Task: estimate the r2SCAN result for beryllium diffusion via vacancies in hexagonal Ru (P6_3/mmc) (substituting for Ru, as a complex with a vacant Ru site).
Answer: QTAIM (Bader) net atomic charge of Be at the saddle point 1.49 e, μ(Be) at the transition state 0 μ_B, defect relaxation volume in the saddle-point configuration -6.2 Å³ and shortest Be–Ru separation in the transition-state geometry 2.34 Å

Q: What does r2SCAN give for beryllium diffusion via vacancies in hexagonal NTa (P-6m2) (substituting for Ta, as a complex with a vacant Ta site) (remark: a structure wasn't relaxed in its final electronic state)?
A: The beryllium Bader net charge in the minimum-energy state is 1.72 e, the Be magnetic moment in the lowest-energy configuration is 0 μ_B, the relaxation volume Ω_rel of the lowest-energy state is -6.2 Å³ and the shortest Be–N interatomic distance in the most stable configuration is 1.72 Å.

Q: What does r2SCAN give for beryllium diffusing interstitially in cubic NiSi2 (Fm-3m)?
A: The QTAIM (Bader) net atomic charge of Be at the saddle point is 1.56 e, the μ(Be) at the transition state is 0 μ_B, the defect relaxation volume in the saddle-point configuration is 12.6 Å³, the shortest Be–Si separation in the transition-state geometry is 2.02 Å and the shortest Be–Ni separation in the transition-state geometry is 2.13 Å.

Task: estimate the r2SCAN result for beryllium substituting for carbon in cubic CNb (Fm-3m).
Answer: partial charge on beryllium from Bader analysis -0.01 e, atomic magnetic moment of beryllium 0 μ_B, V_rel 3.5 Å³ and shortest Be-Nb interatomic distance 2.33 Å

Q: What does r2SCAN give for beryllium diffusion via vacancies in cubic NTi (Fm-3m) (substituting for Ti, as a complex with a vacant Ti site)?
A: The QTAIM (Bader) net atomic charge of Be at the saddle point is 1.72 e, the μ(Be) at the transition state is 0 μ_B, the defect relaxation volume in the saddle-point configuration is -0.4 Å³ and the shortest Be–N separation in the transition-state geometry is 1.71 Å.